Computed values

| crystal | space group | case | functional | result |
|---|---|---|---|---|
| LuNbO4 | P2/c | - | r2SCAN meta-GGA | high-frequency dielectric constant 4.70; min. optical phonon freq. (Γ point) 112 cm⁻¹; wavenumber of the highest vibrational mode at the Brillouin zone center with TO–LO splitting 841 cm⁻¹ |
| Br2 Cl4 Ti1 | P1 | - | r2SCAN+rVV10 with independent particles and HSE06's gap | ion-clamped dielectric constant within the independent-particle approximation (IPA) 4.00; spread of the absorption onset energy E_onset between polarisations 0.98 eV; photovoltaic efficiency limit for an absorber thickness of 500 nm 16.1 %; optical absorption coefficient α at 589 nm 0.00 per μm |
| Fe1 Ni2 P2 | P-4m2 | compare: mixture | DFT-LDA | V_0 (LDA) 11.25 Å³/atom; LDA formation energy -0.569 eV per atom |
| Al1 In1 Pt1 | Cmce | - | r2SCAN, from the optical spectrum | plasma frequency of the Drude term 6.82 eV |